{"formula": "Sn2SeS3", "sg": "Pm, No. 6", "case": "free carriers (electrons)", "xc": "r2SCAN+SOC", "900 K Seebeck coefficient when doped to 1e+18 carriers per cubic centimeter [μV/K]": -692, "900 K Seebeck coefficient when doped to 1e+19 carriers per cubic centimeter [μV/K]": -497, "900 K Seebeck coefficient when doped to 1e+20 carriers per cubic centimeter [μV/K]": -302, "900 K Seebeck coefficient when doped to 1e+21 carriers per cubic centimeter [μV/K]": -124}
{"formula": "AlPS4", "sg": "P-42c, No. 112", "case": "300 K", "xc": "r2SCAN+rVV10", "frequency ω at which the normalized cumulative κL of 100 nm grains reaches 50% [cm-1]": 191, "frequency ω at which the normalized cumulative κL of 100 nm grains reaches 90% [cm-1]": 325}